Calculated properties

Calculations on the (010) surface plane of IrPt [Pmmn, No. 59] (11.6 Å slab) with GGA-PBEsol yield an electronic density of states near the Fermi level (within about 0.2 eV) of 1.429 states/eV per atom.
Calculations on the (010) surface plane of TiGeSi [Fdd2, No. 43] (10.8 Å slab) with GGA-PBE yield an electronic density of states near the Fermi level (within about 0.2 eV) of 0.644 states/eV per atom.
Calculations on anti-NiAs-type rhodium monoboride with r²SCAN yield an electronic density of states near the Fermi level (within about 0.2 eV) of 0.120 states/eV per atom.
Calculations on a (001) film of MgMnGe (about 13 Å thick) with GGA-PBEsol (remark: doubtful) yield an electronic density of states near the Fermi level (within about 0.2 eV) of 0.553 states/eV per atom and a spin polarisation in the vicinity of the Fermi level of -34.93 %.
With RPBE, we obtain for the (11-20) surface plane of ordered In<sub>0.5</sub>Ga<sub>0.5</sub>Te [R-3m, No. 166] (6.3 Å slab) an electronic density of states near the Fermi level (within about 0.2 eV) of 0.301 states/eV per atom.
With r²SCAN, we obtain for the (10-11) surface plane of AgAl [R-3m, No. 166] (5.1 Å slab) (remark: doubtful) an electronic density of states near the Fermi level (within about 0.2 eV) of 0.325 states/eV per atom.
Calculations on NaCl-type lanthanum arsenide with PBE+SOC (remark: doubtful) yield an electronic density of states near the Fermi level (within about 0.2 eV) of 0.100 states/eV per atom.
Calculations on a (110) film of KHg2 (about 9 Å thick) with GGA-PBEsol (remark: doubtful) yield an electronic density of states near the Fermi level (within about 0.2 eV) of 0.384 states/eV per atom.
With GGA-PBE, we obtain for the (11-20) surface plane of La<sub>2</sub>CCl [R-3m, No. 166] (5.7 Å slab) an electronic density of states near the Fermi level (within about 0.2 eV) of 0.865 states/eV per atom.
Calculations on TiPdGe [P-62m] with r²SCAN yield an electronic density of states near the Fermi level (within about 0.2 eV) of 0.494 states/eV per atom.
With BLYP, we obtain for the (001) surface plane of rock-salt lanthanum monoselenide [Fm-3m, No. 225] (9.2 Å slab) an electronic density of states near the Fermi level (within about 0.2 eV) of 0.563 states/eV per atom.
Calculations on the (001) surface plane of CoPt [Pmma, No. 51] (4.6 Å slab) with GGA-PBEsol yield an electronic density of states near the Fermi level (within about 0.2 eV) of 1.195 states/eV per atom, a spin polarisation in the vicinity of the Fermi level of -68.62 % and a maximum local spin moment of 2.041 μ_B.